Simulation summary

crystal, case, functional, remark, P 2p core-level binding energy shift from the defect-free crystal [eV]
zinc-blende indium monophosphide, "Si_In–H_i center, charge 0, atom: P with 1 Si at 2.30 Å and 3 In at 2.59 Å, 2.3 Å from the defect", PBEsol ΔSCF on r2SCAN geometries, "such values missed their lab check, which had only other elements; one k-point can split like atoms by about 0.3 eV", 0.24